[r²SCAN+rVV10] La5Ag4Cu (P4/mmm), (110) surface, 10.4 Å film: specific surface energy = 0.95 J/m²
[PET-MAD-S 1.6 (machine-learned potential)] CsK2CdF5 (Immm), (100) surface, 8.7 Å film: specific surface energy = 0.35 J/m²
[DFT-LDA] YNi4Ga2Al (R-3m, No. 166), (11-20) surface plane, 10.0 Å slab (remark: doubtful: it includes the strain energy of another functional's geometry): specific surface energy = 1.88 J/m²
[vdW-DF2] MgScNi (P4/mmm), (101) surface, 9.1 Å film (remark: doubtful: it includes the strain energy of another functional's geometry): specific surface energy = 1.17 J/m²
[DFT (PBEsol)] DyPd2Sn (Fm-3m, No. 225), (110) surface plane, 9.5 Å slab: specific surface energy = 0.92 J/m²
[DFT (PBEsol)] TaV2N (C2/m, No. 12), (001) surface plane, 5.6 Å slab: specific surface energy = 3.77 J/m²
[DFT (PBEsol)] Sc5SiSe4 (I4/m), (100) surface, 4.3 Å film: specific surface energy = 1.00 J/m²
[DFT-LDA] Li2O (lithium oxide) (P42/mnm, No. 136), (001) surface plane, 4.6 Å slab (remark: doubtful: it includes the strain energy of another functional's geometry): specific surface energy = 1.39 J/m²
[DFT (PBEsol)] Pt2AuSn6 (P-31m, No. 162), (10-10) surface plane, 5.8 Å slab: specific surface energy = 0.93 J/m²
[DFT (PBEsol)] Nb5Ge (Cmmm, No. 65), (010) surface plane, 20.3 Å slab: specific surface energy = 2.76 J/m²
[r2SCAN meta-GGA] ScAsS (P4/nmm, No. 129), (100) surface plane, 7.3 Å slab: specific surface energy = 0.62 J/m²
[DFT (PBEsol)] TiCoAl2 (R-3m, No. 166), (11-20) surface plane, 6.9 Å slab: specific surface energy = 1.74 J/m²
[HSE06 hybrid DFT] CaPdPtGe2 (I-4m2, No. 119), (100) surface plane, 8.6 Å slab (remark: doubtful: it includes the strain energy of another functional's geometry): specific surface energy = 0.95 J/m²
[MACE-MPA-0 (machine-learned potential)] SrCa4Au2 (P21/m, No. 11), (001) surface plane, 8.1 Å slab: specific surface energy = 0.41 J/m²
[WC] Y2Nb2C3 (C2/m, No. 12), (110) surface plane, 9.7 Å slab (remark: doubtful: it includes the strain energy of another functional's geometry): specific surface energy = 2.24 J/m²
[r2SCAN meta-GGA] GaTaO4 (gallium tantalate) (I41md, No. 109), (110) surface plane, 11.6 Å slab: specific surface energy = 1.21 J/m²